Calculated properties

When V_O with 2 added H near the a-SiO2/a-InGaZnO4 interface (6.4 Å into the amorphous InGaZnO4 from interface 1) is calculated with HSE06 hybrid DFT (remark: one site in one model; a metastable level; the passivant doesn't stay bonded at the defect; an unsure charge correction; its depth differs with its charge; this method missed its lab check), the transition level above valence band of amorphous InGaZnO4 (+3/+2) is 1.46 eV.
When O vacancy with added H near the amorphous Al2O3/amorphous InGaZnO4 interface (2.0 Å into the amorphous Al2O3 from interface 2) is calculated with TASK (remark: one site in one model; a metastable level in HSE06; the passivant doesn't stay bonded at the defect; includes a wider rearrangement of the stack; the same calculation in HSE06 missed its lab check), the transition level above valence band of amorphous InGaZnO4 (+2/+1) is 0.66 eV.